First-principles data

Task: estimate the r2SCAN+SOC result for the Ca5Mg4Y (101) surface [P4/mmm] (thickness t = 15.2 Å).
Answer: electronic DOS in a window of about ±0.2 eV centered on the Fermi energy 1.083 states/eV per atom

Task: estimate the HSE result for a lead atom occupying an indium lattice site (Pb_In) (6-fold site) in MgCdIn4O8 [C2/m] (site fraction 1/8).
Answer: theoretical largest energy gap near the Fermi level 1.124 eV and theoretical E_LUMO − E_HOMO 0.000 eV

Q: What does GGA-PBEsol give for a neutral Ti vacancy in TiPt2Al [P4/mmm] (32-atom cell)?
A: The electronic DOS in a window of about ±0.4 eV centered on the Fermi energy is 0.676 states/eV per atom.

Q: What does GGA-PBEsol give for PbBiPO5 [P-1]?
A: The theoretical largest energy gap near the Fermi level is 3.338 eV and the theoretical E_LUMO − E_HOMO is 3.338 eV.

Q: What does MACE-MPA-0 (machine-learned potential) give for BeHgS2 [R3m]?
A: The bulk modulus B is 62 GPa.

Task: estimate the r²SCAN result for CaNiRuGe2 [I-4m2].
Answer: cell parameter a 4.031 Å and length of lattice vector c 10.53 Å

Task: estimate the r²SCAN result for a neutral hafnium monovacancy (V_Hf) in Mg3HfPd4 [P4/mmm] (32-atom supercell).
Answer: electronic DOS in a window of about ±0.4 eV centered on the Fermi energy 0.426 states/eV per atom

Task: estimate the SG4 result for the Sr2PdAl (11-20) surface [R3m] (thickness t = 8.7 Å) (remark: doubtful).
Answer: electronic DOS in a window of about ±0.2 eV centered on the Fermi energy 0.946 states/eV per atom

Q: What does GGA-PBEsol give for Sc4CSe3 [I4/mmm]?
A: The elastic stiffness constant C33 is 176.6 GPa, the elastic stiffness constant C44 is 45.36 GPa, the maximum phonon frequency at Γ (simulation cell) is 537.5 1/cm, the Poisson's ratio (Hill) is 0.236, the polycrystalline longitudinal elastic wave velocity vl is 5.995 km s⁻¹ and the isotropic aggregate VS is 3.525 km s⁻¹.

Task: estimate the HSE result for a neutral platinum monovacancy (V_Pt) (10-fold site) in MoPt2Ge3 [Pmc21] (24-atom supercell).
Answer: electronic DOS in a window of about ±0.4 eV centered on the Fermi energy 0.216 states/eV per atom

Task: estimate the GGA-PBEsol result for the (110) surface of PtCu [Pmc21] (7.9 Å film).
Answer: surface energy 2.14 J m-2

Q: What does HSEsol give for the (100) surface of CuBiSF2 [Cmcm] (3.8 Å film)?
A: The electron affinity (EA) is 2.94 eV.

Task: estimate the OFR2 result for Sb substituting for Ge (next to 2 C and 2 Ge) in Ge4SiC [I-4m2] (1 in 20).
Answer: electronic DOS in a window of about ±0.4 eV centered on the Fermi energy 0.140 states/eV per atom

In the lab, undoped CdSe (α, P63mc) shows a band gap of 1.74 eV (298 K).
Q: What does HSE give for a titanium atom occupying a cadmium lattice site (Ti_Cd) in hexagonal cadmium selenide (Ti doping level: 12.5%)?
A: The theoretical largest energy gap near the Fermi level is 1.137 eV, the theoretical E_LUMO − E_HOMO is 0.412 eV, the total magnetic moment per cell is 1.999 μ_B and the highest spin magnetic moment among all atomic sites is 1.603 μ_B.

Task: estimate the GGA-PBEsol result for the In5N2As2Sb (010) surface [Cm] (thickness t = 8.0 Å).
Answer: theoretical electronic band gap 0.59 eV

Q: What does r2SCAN+SOC give for a lithium atom occupying a silver lattice site (Li_Ag) in AgAu2InSb2 [P-4m2] (site fraction 1/4)?
A: The electronic DOS in a window of about ±0.4 eV centered on the Fermi energy is 0.316 states/eV per atom.

Task: estimate the HSE result for CuAgIn2Sn2Se8 [Imm2].
Answer: mean Ag–neighbor distance (4 nearest neighbors) 2.597 Å

Q: What does GGA-PBEsol give for the YMn2Si (11-20) surface [R3m] (thickness t = 5.8 Å) (remark: doubtful)?
A: The mean distance to the closest neighbouring atom is 2.404 Å, the distance between the top and bottom atomic planes of the slab is 4.159 Å and the shortest interatomic distance is 2.180 Å.

Q: What does r²SCAN give for ZrCuIn [F-43m] (remark: doubtful: the gap is so narrow that the bands may be crossed or inverted)?
A: The theoretical electronic band gap is 0.02 eV.

Task: estimate the r²SCAN result for the Sc2V2O7 (010) surface [C2/m] (thickness t = 4.4 Å).
Answer: ionisation energy 2.86 eV

Task: estimate the optB88-vdW result for a neutral Se vacancy (next to 3 Bi) in In2Bi2Se5 [P-3m1] (36-atom cell).
Answer: theoretical E_LUMO − E_HOMO 0.015 eV

Q: What does HSE give for Ti5Mo [P-1] (remark: doubtful: it includes the strain energy of another functional's geometry)?
A: The formation enthalpy is -0.01 eV per atom.

Q: What does mBEEF give for a neutral N vacancy in ZnTa2N4 [Fd-3m] (28-atom cell, from the pure elements) (remark: doubtful: it includes the strain energy of another functional's geometry)?
A: The formation energy is 2.75 eV.

Task: estimate the r²SCAN result for neutral antisite indium on the palladium sublattice (In_Pd) (site 1 of 3) in Mg4Pd3In [P4/mmm] (32-atom simulation cell, with respect to the elemental phases).
Answer: formation energy 1.31 eV

Q: What does HSE give for Sr2Mn2OSe2F2 [I4/mmm]?
A: The theoretical largest energy gap near the Fermi level is 2.712 eV, the theoretical E_LUMO − E_HOMO is 2.712 eV and the highest spin magnetic moment among all atomic sites is 4.463 μ_B.

Task: estimate the r²SCAN result for Mg2FeGa3 [P63/mmc] (remark: doubtful).
Answer: lowest zone-center optical phonon frequency (negative if imaginary) 64.96 1/cm

Q: What does HSE give for Ba3In2As3P [Cm]?
A: The mean atomic volume is 31.4 A^3/atom.

Task: estimate the PET-OMAD-S (machine-learned potential) result for La6Pd12PtZn4 [Im-3m] (two solute atoms far from each other).
Answer: pair association energy (negative favors association) 0.003 eV

Task: estimate the GGA-PBEsol result for a neutral germanium monovacancy (V_Ge) (site 10 of 10) in Ge10Si5C [P1] (32-atom supercell) (remark: doubtful: it relaxed to a cell whose proportions differ from the given one's by over 8%).
Answer: electronic DOS in a window of about ±0.4 eV centered on the Fermi energy 0.149 states/eV per atom

Q: What does r²SCAN give for the (001) surface of SrPt4Ga2 [P42/mnm] (8.0 Å film) (remark: doubtful)?
A: The electronic DOS in a window of about ±0.2 eV centered on the Fermi energy is 0.360 states/eV per atom.

Task: estimate the r2SCAN+rVV10 result for GaAl3N3Sb [P3m1].
Answer: mean atomic volume 14.4 A^3/atom

Task: estimate the r²SCAN result for neutral antisite yttrium on the lanthanum sublattice (Y_La) (site 1 of 2) in La2YLuO6 [R3] (30-atom supercell).
Answer: mean outward NN displacement Δr around the defect -0.114 Å and maximum host-atom displacement 0.172 Å